Ga2SiSe (110) in I-42d, tetragonal, 4.0 Å thick
functional: r2SCAN
calculated electronic band gap: 1.62 eV

wurtzite InAs, Cu atom occupying an In lattice site (Cu_In), 1 out of 18
functional: r²SCAN+D3(BJ)-ATM
remark: doubtful
substitution energy E_sub: 1.90 eV

Sc2PdCu in P4/mmm, (110) surface, 9.2 Å film
functional: MS-B86bl
remark: doubtful: it includes the strain energy of another functional's geometry
specific surface energy: 1.28 J m⁻²

Y2IrPd3Ga4 in P-4m2, tetragonal, Si atom occupying a Ga lattice site (Si_Ga) (site 2 of 3), 1 out of 12
functional: r²SCAN+SOC
D(E) averaged from about 0.4 eV below to about 0.4 eV above EF: 0.499 states/eV per atom

cubic Y2O3 in Ia-3, V substituting for Y (site 1 of 2), 1 in 16
functional: vdW-DF-cx+U
total spin moment ms of the cell: 2.001 Bohr magnetons
maximum spin magnetic moment on a single atom: 1.962 Bohr magnetons

LiRaAgAs2 in I-4m2, tetragonal
functional: r2SCAN
lattice parameter along the a axis: 4.683 Å
unit-cell edge length c: 10.82 Å

Cd4P7Te in P1, triclinic, two dopants in close proximity
functional: r2SCAN
energy change ΔE on forming the pair from isolated defects: -1.559 eV

Ti3MoN2 (100) in C2/m, monoclinic, 12.7 Å thick
functional: r2SCAN
mean distance to the closest neighbouring atom: 2.055 Å
slab thickness between the outermost nuclei: 10.96 Å
shortest nearest-neighbor distance: 1.990 Å

ZrSn3Se8 in P2/m, monoclinic
functional: HSE06+D3
average layer-to-layer distance: 6.383 Å

Mg2ZnCdS4 in Cm, monoclinic
functional: PET-OMat-S (machine-learned potential)
formation enthalpy: -1.06 eV/atom

MgNbZn2 in P4/mmm, (110) surface, 4.1 Å film
functional: HSE06
calculated electronic band gap: 0.00 eV

Pd2Ge in P31m, trigonal, In atom occupying a Pd lattice site (In_Pd) (11-fold site), 1 out of 18
functional: r2SCAN
D(E) averaged from about 0.4 eV below to about 0.4 eV above EF: 0.210 states/eV per atom

D022 NbAl3, Co atom occupying a Nb lattice site (Co_Nb), 1 out of 9
functional: PBEsol
substitution energy E_sub: 1.58 eV

SrMgInAl2 in Imm2, orthorhombic, neutral interstitial O (O_i), 25-atom supercell
functional: r2SCAN
D(E) averaged from about 0.4 eV below to about 0.4 eV above EF: 0.262 states/eV per atom

ScSi2TaO8 in I-4, tetragonal, neutral O vacancy defect (Vac_O) (site 1 of 2), 48-atom simulation cell, with respect to the elemental phases
functional: HSE06
formation enthalpy: 5.83 eV

alpha-Zr2N2S (11-20), 5.4 Å thick
functional: WC
remark: doubtful: it includes the strain energy of another functional's geometry
specific surface energy: 1.83 J m⁻²

K2HgGeSe4 (100) in I-42m, tetragonal, 7.9 Å thick
functional: PET-OMat-S+D3(BJ) (machine-learned potential)
specific surface energy: 0.34 J m⁻²

Pt5GaBi in P4/mmm, tetragonal, Pb atom occupying a Bi lattice site (Pb_Bi), 1 out of 4
functional: HSE06
substitution energy E_sub: 0.00 eV

Au2CuSn in R3m, rhombohedral
functional: HSE06
formation enthalpy: -0.03 eV/atom

Ni4AgIn in F-43m, cubic, Pd atom occupying an Ag lattice site (Pd_Ag), 1 out of 4
functional: HSE06
remark: not the ground state; doubtful
substitution energy E_sub: -0.79 eV

Hf4InGaN2 (11-20) in P-6m2, hexagonal, 8.0 Å thick
functional: optB88-vdW
E_vac − EF: 3.62 eV

WRh8 (110) in I4/mmm, tetragonal, 11.4 Å thick
functional: PET-OMAD-S (machine-learned potential)
specific surface energy: 2.39 J m⁻²

ScNb2O6 (010) in P21/c, monoclinic, 7.1 Å thick
functional: r2SCAN
D(E) averaged from about 0.2 eV below to about 0.2 eV above EF: 0.175 states/eV per atom

NdNi2Sb2 (100) in P4/nmm, tetragonal, 4.4 Å thick
functional: PBEsol+SOC
net spin moment: 0.64 μB per atom

rhombohedral KO3I (11-20), 12.3 Å thick
functional: PBEsol+D3(BJ)
E_vac − E_CBM: 3.04 eV

Y6BS5 in C2/m, (100) surface, 9.4 Å film
functional: HSE06
D(E) averaged from about 0.2 eV below to about 0.2 eV above EF: 0.279 states/eV per atom

LiNbFeSn in F-43m, (110) surface, 6.5 Å film
functional: r²SCAN+rVV10
remark: doubtful: it includes the strain energy of another functional's geometry
specific surface energy: 1.66 J m⁻²

Y3AlSe2 (001) in Immm, orthorhombic, 12.7 Å thick
functional: PBEsol
E_vac − EF: 2.88 eV

moncheite (PtTe2), Hf atom occupying a Pt lattice site (Hf_Pt), 1 out of 9
functional: HSE06
remark: doubtful: it includes the strain energy of another functional's geometry
substitution energy E_sub: -0.03 eV

La5As4Bi in R-3m, neutral La vacancy (site 1 of 3), 40-atom cell
functional: r2SCAN
average outward relaxation of the first-neighbor shell around the defect: 0.106 Å
largest host-atom relaxation distance: 0.123 Å

β-SeO2, Cr atom occupying a Se lattice site (Cr_Se) (site 2 of 2), 1 out of 8
functional: HSE06
calculated max. energy gap near EF: 3.663 eV
calculated HOMO-LUMO gap: 3.663 eV
total spin moment ms of the cell: 2 Bohr magnetons
maximum spin magnetic moment on a single atom: 2.020 Bohr magnetons

Pb2CdSnTe4 (11-20) in R3m, rhombohedral, 6.7 Å thick
functional: HISS
E_vac − E_VBM: 5.06 eV